## Ga3P3H2 [R3m]
PET-OMat-S+D3(BJ) (machine-learned potential) results
average volume per atom: 17 Å^3/atom

## PbGeO3 [R3c]
PBE results
unit cell dimension a: 5.509 angstrom
length of lattice vector c: 13.48 angstrom

## hcp copper (0001) surface, 14.9 Å thick layer
PBE+D3(BJ) results
workfunction: 4.9 eV
measured: Cu (fcc, Fm-3m): work function 4.65 eV (polycrystal, photoelectric)

## Nb3N5 (001) surface [Cmcm, no. 63], 10.3 Å thick layer
SevenNet-0 (machine-learned potential) results
surface energy: 1.0 J/m2

## orthorhombic palladium monosilicide
PBEsol results
DOS near EF (about ±0.2 eV): 0.239 states/eV per atom

## NiAs2O4 [P42/mbc], neutral As vacancy, 28-atom cell
PBEsol results
average nearest-neighbor outward relaxation at the defect site: 0.079 angstrom
max. displacement of host atoms: 0.312 angstrom

## rh-diindium trioxide (0001) surface, 9.7 Å thick layer
PW91 results
ionization potential (IP): 6.6 eV
measured: In2O3 (Ia-3): ionisation energy 8.15 eV

## ordered Sn0.625Si0.375 [P-43m, no. 215]
PBE results
ρ: 4.693 g/cc
mean NN distance: 2.674 angstrom
unit cell dimension a: 6.213 angstrom
average bond length from Si to its 4 closest atoms: 2.656 angstrom
average bond length from Sn to its 4 closest atoms: 2.713 angstrom

## NbN (niobium(III) nitride) [I41md, no. 109], (110) surface plane, 7.1 Å thick layer
HSE06@PBE results
electron affinity (EA): 2.3 eV

## PbSi3CGe3 [Cm, no. 8]
PBEsol results
remark: doubtful
DOS near EF (about ±0.2 eV): 0.056 states/eV per atom

## HInO2 (100) surface [Pmn21, no. 31], 4.9 Å thick layer
PBE results
electron affinity (EA): 4.5 eV

## ordered InP0.5Sb0.5 (11-20) surface [R3m, no. 160], 6.7 Å thick layer
PBE results
theoretical bandgap: 0.4 eV

## SnGe4Si (11-20) surface [P3m1, no. 156], H-terminated 6.2 Å slab
rev-vdW-DF2 results
ionization potential (IP): 4.8 eV

## LaLuTe6, Se_{Te} (next to 1 La and 4 Lu) in a sheet, 16.7% Se-doped, at an in-plane biaxial strain of +2.4%
PBEsol results
workfunction: 5.2 eV

## CoB (cobalt monoboride) [Pnma, no. 62]
BLYP results
remark: doubtful
DOS near EF (about ±0.2 eV): 0.206 states/eV per atom

## ordered Cd0.2Zn0.8S [R3m, no. 160]
Stillinger-Weber (force field) results
Hill shear modulus: 29.27 GPa
E_VRH: 78.21 GPa
elastic tensor component C11: 121.4 GPa
elastic tensor component C12: 56.49 GPa
elastic tensor component C13: 58.28 GPa
elastic tensor component C33: 126.6 GPa